First-principles data

| Crystal | Symmetry | System | Method | Result | experiment |
|---|---|---|---|---|---|
| O4SSn | Pnma | - | r2SCAN+rVV10 | pressure dependence of the mean index of refraction d⟨n⟩/dP 31.44 10⁻³ per GPa; maximum stress-optic coefficient 11.6 per TPa; largest longitudinal-mode acousto-optic figure of merit 25.2 10⁻¹⁵ s³/kg; largest Brillouin scattering figure of merit n⁷p²/ρv 416.8 10⁻⁹ m² s/kg | - |
| F8PdSn | C2 | temperature: 300 | Boltzmann equation in PET-MAD, on a structure that the potential relaxed and DFT didn't | wave-like tunneling fraction of κ_L at room temperature from the Boltzmann transport equation with a machine learning potential 7 %; proportion of heat-carrying phonon scattering due to 4-phonon interactions at room temperature (Peierls-Boltzmann equation, machine-learning force field) 11 %; Λ_50 at room temperature (phonon BTE, MLIP) 18.7 nm | - |
| BeCo | Pm-3m | - | GGA-PBEsol | theoretical density 6.68 g/cm3; DOS at the Fermi level 0.87 per eV per atom | density 6.307 g/cm³ (X-ray density) |
| O11P2Si2Zn2 | P1 | - | r²SCAN | high-frequency dielectric constant ε_∞ 2.54; min. optical phonon freq. (Γ point) 60 cm⁻¹; highest zone-centre vibrational frequency including the LO shift 1250 cm⁻¹ | - |
| N5Na | Amm2 | - | r2SCAN, of the electrons alone, at long wavelengths | n 1.463; birefringence magnitude 0.155 | - |
| VP2 | C2/m | - | r²SCAN | theoretical density 4.59 g/cm3; formation energy with respect to competing phases -4 meV/atom; cohesive energy (E_coh) 4.47 eV/atom; DOS at the Fermi level 0.11 per eV per atom | density 4.557 g/cm³ (X-ray) |
| cubic perovskite CaCsH3 | - | - | r²SCAN | theoretical density 3.00 g/cm3; formation energy with respect to competing phases 6 meV/atom; cohesive energy (E_coh) 2.46 eV/atom | - |
| NaB2PO6 | P21 | - | r²SCAN | net spin moment 0.0 Bohr magnetons per atom | - |
| Li2BiInS4 | P2/m | - | r2SCAN, of the electrons alone, at long wavelengths | n 2.724; birefringence magnitude 0.419 | - |
| KAuCdPo2 | I-4m2 | - | r2SCAN+rVV10 | volume per atom 32 Å³ per atom | - |
| SrI2 | Fm-3m | - | r2SCAN, of the electrons alone, at long wavelengths | birefringence magnitude 0.000; n 1.912 | SrI2 (Pbca): refractive index 2.05 (at 435 nm, Eu-doped scintillator, at emission maximum) |
| Dy3Ge3LaS12 | R3c | temperature: 300 | Boltzmann equation in PET-OMat, on a structure that the potential relaxed and DFT didn't | average lattice thermal conductivity at room temperature from the Boltzmann transport equation with a machine-learned potential 0.43 W/(m K); lattice thermal conductivity along the most conductive direction at room temperature from the Boltzmann transport equation with a machine-learned potential 0.61 W/(m K); phonon thermal conductivity κ_ph in the direction where it is lowest, from the Boltzmann equation with an ML potential at room temperature 0.34 W/(m K); lattice thermal conductivity anisotropy ratio κ_max/κ_min at room temperature (BTE, machine-learned potential) 1.76; average lattice thermal conductivity without isotope scattering at room temperature from the Boltzmann transport equation with a machine-learned interatomic potential 0.43 W/(m K); MLIP-BTE average phonon linewidth normalized by frequency at room temperature 4.4 % | - |
| AlBiF6 | R-3 | - | r2SCAN+rVV10 | calculated E_gap 6.0 eV | - |
| AsCdIn4Rb2 | P4mm | - | GGA-PBEsol | heat of formation -0.2 eV/atom | - |
| As2Co2K | I4/mmm | - | GGA-PBEsol | heat of formation -0.4 eV/atom | - |
| Fe3Si | Pm-3m | - | GGA-PBE | net spin moment 1.6 Bohr magnetons per atom | Fe3Si (D0_3, Fm-3m): saturation moment per atom 1.27 μB (6.5 K, bulk, prepared at 800 C) |